First-principles data

DFT (r2SCAN) run on Zn segregated to the coincidence interface between Mo(001) and TiN(001), minimum-energy site, areal solute density 1/0.79 nm⁻², commensurate 8:9 surface cells, θ = 45°, ε(TiN) = -0.7%, -0.7% (remark: an idealized interface, with no sites tried inside the TiN) finished: shortest Zn-Ti distance from the solute = 2.64 Å, shortest Zn-Mo distance from the solute = 2.65 Å, shortest Zn-N distance from the solute = 3.42 Å, Bader charge of the Zn solute = -0.59 e, Voronoi volume of the Zn solute = 15.5 Å³